First-principles data

[r2SCAN+rVV10] Cmc21 BaMgF4(010) on top of Pnma LaYO3(100): work of separation = 1.02 J m⁻², minimum atom–atom distance between film and substrate = 2.49 angstrom, interface dipole barrier = -0.119 eV
[r2SCAN+rVV10] F-43m InAs(111)A on top of P63/mmc MoSe2(0001): work of separation = 0.353 J m⁻², minimum atom–atom distance between film and substrate = 3.32 angstrom, interface dipole barrier = -0.0824 eV
[r2SCAN+rVV10] Pnma MoGe2(001) on top of Cmcm NbB(010), lattice match 2: work of separation = 4.60 J m⁻², minimum atom–atom distance between film and substrate = 2.44 angstrom, contact potential difference Φ(MoGe2) − Φ(NbB) = 0.156 eV
[r2SCAN+rVV10] Fm-3m Au(111) on F-43m NbRuSb(110) (remark: this method failed a lab check: work of separation): work of separation = 2.65 J m⁻²
[r2SCAN+rVV10] Pnma PtSi(011) on R-3m RbLaS2(10-14) (remark: this method failed a lab check: work of separation): work of separation = 0.912 J m⁻²
[r2SCAN+rVV10] Cd(0001)/LaScO3(100) (orthorhombic perovskite structure) stack (remark: this method failed a lab check: a work of adhesion's change between two substrates): work of separation = 0.690 J m⁻², work of adhesion Wad (at most 2γ_metal) = 0.686 J m⁻², wetting angle = 60.5 °
[r2SCAN+rVV10] Fm-3m Ag(111) on top of P-62m CaP(10-10) (remark: this method failed a lab check: work of separation): work of separation = 1.51 J m⁻²
[r2SCAN+rVV10] I4/mmm CsAuCl3(001) on I41/a CaWO4(001): work of separation = 0.227 J m⁻², minimum atom–atom distance between film and substrate = 3.02 angstrom, interface dipole barrier = -0.953 eV
[r2SCAN+rVV10] Fm-3m LiCl(100) on top of P4mm BaTiO3(100): work of separation = 0.627 J m⁻², minimum atom–atom distance between film and substrate = 2.00 angstrom, interface dipole barrier = 0.517 eV
[r2SCAN+rVV10] I41/amd ZrSiO4(110) on top of P4/nmm ThOSe(001): work of separation = 0.238 J m⁻², minimum atom–atom distance between film and substrate = 2.62 angstrom, interface dipole barrier = -0.0438 eV
[r2SCAN+rVV10] I41/a CaMoO4(001) on top of C2/c Y2MoO6(010): work of separation = 1.76 J m⁻², minimum atom–atom distance between film and substrate = 2.31 angstrom, interface dipole barrier = -0.185 eV
[r2SCAN+rVV10] Fm-3m Pt(111) on top of R-3m Pt2Te3(0001): work of separation = 1.71 J m⁻², minimum atom–atom distance between film and substrate = 2.55 angstrom, contact potential difference Φ(Pt) − Φ(Pt2Te3) = 1.11 eV
[r2SCAN+rVV10] P63/mmc Mg(0001) on top of R-3m PtCoO2(01-12): work of separation = 2.58 J m⁻², minimum atom–atom distance between film and substrate = 2.03 angstrom, contact potential difference Φ(Mg) − Φ(PtCoO2) = -1.25 eV
[r2SCAN+rVV10] CuAu(101)/La2SiO5(−101) (X1 oxyorthosilicate structure) stack (remark: this method failed a lab check: a work of adhesion's change between two substrates): work of separation = 0.850 J m⁻², work of adhesion Wad (at most 2γ_metal) = 0.850 J m⁻², wetting angle = 113 °
[r2SCAN+rVV10] F-43m ZnS(110) on top of P63mc MgTe(11-20): work of separation = 0.346 J m⁻², minimum atom–atom distance between film and substrate = 2.49 angstrom, interface dipole barrier = -0.0169 eV
[r2SCAN+rVV10] F-43m InP(110) on top of Fm-3m LaP(100), lattice match 2: work of separation = 0.682 J m⁻², minimum atom–atom distance between film and substrate = 2.23 angstrom, interface dipole barrier = 0.546 eV
[r2SCAN+rVV10] Pnma FeB(001) on top of I-42d ZnGeAs2(100) (remark: this method failed a lab check: work of separation): work of separation = 1.94 J m⁻²
[r2SCAN+rVV10] P63/mmc C(0001) on top of Cmc21 Zn2PN3(100) (remark: this method failed a lab check: work of separation): work of separation = 0.338 J m⁻²
[r2SCAN+rVV10] In(101)/CaO(001) (rock salt structure) stack (remark: this method failed a lab check: a work of adhesion's change between two substrates): work of separation = 0.640 J m⁻², work of adhesion Wad (at most 2γ_metal) = 0.637 J m⁻², wetting angle = 76.5 °
[r2SCAN+rVV10] P21 HfZrO4(001) [ferroelectric hafnia (100)] on top of I4/mmm OsAl2(001): work of separation = 2.44 J m⁻², minimum atom–atom distance between film and substrate = 1.79 angstrom, interface dipole barrier = 0.681 eV
[r2SCAN+rVV10] Cmcm TiSi2(010) on Fm-3m TaN(100): work of separation = 2.63 J m⁻², minimum atom–atom distance between film and substrate = 1.92 angstrom, contact potential difference Φ(TiSi2) − Φ(TaN) = 1.00 eV
[r2SCAN+rVV10] I4/mmm In(110) on top of Cmcm InI(010) (remark: this method failed a lab check: work of separation): work of separation = 0.437 J m⁻²
[r2SCAN+rVV10] P6/mmm YSi2(10-10) on top of P4/nmm BaZrN2(001) (remark: this method failed a lab check: work of separation): work of separation = 1.32 J m⁻²
[r2SCAN+rVV10] I-43m Li3NbO4(100) on top of Fd-3m Ge(100), lattice match 2: work of separation = 0.501 J m⁻², minimum atom–atom distance between film and substrate = 1.95 angstrom, interface dipole barrier = -1.50 eV
[r2SCAN+rVV10] F-43m BN(110) on top of Pm-3m LaAlO3(110), lattice match 3: work of separation = 1.67 J m⁻², minimum atom–atom distance between film and substrate = 1.41 angstrom, interface dipole barrier = 2.10 eV
[r2SCAN+rVV10] Fm-3m KCl(100) on Fm-3m SnF3(100): work of separation = 0.259 J m⁻², minimum atom–atom distance between film and substrate = 2.54 angstrom, interface dipole barrier = -1.08 eV
[r2SCAN+rVV10] Pna21 MgSiN2(100) on top of P42/mnm SnO2(110), lattice match 2: work of separation = 1.93 J m⁻², minimum atom–atom distance between film and substrate = 1.72 angstrom, interface dipole barrier = -0.537 eV
[r2SCAN+rVV10] F-43m ZnTe(100) on top of P4/nmm CaHCl(001): work of separation = 0.189 J m⁻², minimum atom–atom distance between film and substrate = 3.03 angstrom, interface dipole barrier = 0.483 eV
[r2SCAN+rVV10] Pca21 HfO2(100) on top of Fm-3m ScN(100): work of separation = 1.89 J m⁻², minimum atom–atom distance between film and substrate = 2.04 angstrom, interface dipole barrier = 1.90 eV
[r2SCAN+rVV10] P42/mnm RuO2(110) on top of P42/mnm MgF2(110) (remark: this method failed a lab check: work of separation): work of separation = 1.90 J m⁻²
[r2SCAN+rVV10] Fm-3m PbS(100) on top of Fm-3m CrN(100): work of separation = 1.01 J m⁻², minimum atom–atom distance between film and substrate = 2.70 angstrom, interface dipole barrier = -0.609 eV
[r2SCAN+rVV10] Pnma CoB(110) on top of Pa-3 MgTe2(110) (remark: this method failed a lab check: work of separation): work of separation = 1.71 J m⁻²